## SnSiO4 (I-4m2)
LDA results
calculated lowest direct band-gap energy E_dir: 2.881 eV

## SrNi2Ge2 (I4/mmm)
PBE results
volume per atom: 18.3 Å^3/atom

## trigonal S7 Se1 W4 (P3m1)
GFN1-xTB (tight binding) results
volume per atom: 17.3 Å^3/atom

## orthorhombic Cr3 Ga2 Ta3 (Pmm2)
PET-OMat-S (machine-learned potential) results
heat of formation: 0.03 eV per atom

## Sb2Te3 (R-3m)
SevenNet-0+D3(BJ) (machine-learned potential) results
bulk modulus: 43 GPa
measured: bulk modulus = 44.8 GPa (single crystal)

## PbGe7 (P3m1), +2% uniaxial strain along [0001]
SevenNet-0 (machine-learned potential) results
E_strained − E_unstrained: 0.959 meV per atom
uniaxial stress σ (positive in tension): 0.575 GPa

## B6N5As (Cm), at 12 GPa
r2SCAN results
volume per atom: 6.8 Å^3/atom

## orthorhombic Cs4 S3 Sn1 Te1 (Imm2), ordered Cm structure with 33% unlike-atom pairs
MACE-MPA-0 (machine-learned potential) results
remark: doubtful: it relaxed to a cell whose proportions differ from the given one's by over 8%
heat of formation: -0.94 eV per atom

## hexagonal Au1 Mg3 (P63/mmc)
PBE+D3(BJ) results
ρ_calc: 6.111 g/cc
average nearest-neighbour interatomic distance: 2.901 angstrom
a-axis lattice constant: 5.979 angstrom
c-axis lattice parameter: 4.738 angstrom
avg. NN distance at the Mg site (12 neighbors): 2.965 angstrom
measured: a = 4.64 Å (hP8)

## Zr2AgIn (P4mm), on the lattice of Ti2AgIn
r2SCAN+SOC results
N(E) within ~0.2 eV of E_F: 0.668 states/eV per atom
⟨v_F⟩: 3.763 10⁵ m/s

## monoclinic In2 Ni3 Sb2 (C2/m), ε_biax = -1.5% in the (001) plane
LAK results
N(E) within ~0.2 eV of E_F: 0.398 states/eV per atom

## rhombohedral Al5 As2 N1 P2 (R3m)
PET-OMAD-S (machine-learned potential) results
elastic modulus C44: 34.09 GPa

## cubic double perovskite Ba2YNbO6, ε_biax = -2% in the (111) plane
LDA results
average electron effective mass: 0.61 m0

## trigonal Mg1 O2 Zn1 (P3m1)
GW (G₀W₀@LDA) results
calculated E_g: 3.70 eV
measured: Mg0.5Zn0.5O (alloy): band gap = 4.5 eV (film, metastable solid solution)

## cubic H2 La1 (Fm-3m), using the LuH2 cell parameters
PET-MAD-S 1.6 (machine-learned potential) results
remark: without LO-TO splitting
highest optical phonon frequency at Γ: 1413 cm-1

## orthorhombic C4 Ta2 W1 Zr1 (Cmmm), under biaxial strain of +3% in the (010) plane, other dimensions fixed
PW91 results
N(E) within ~0.2 eV of E_F: 0.337 states/eV per atom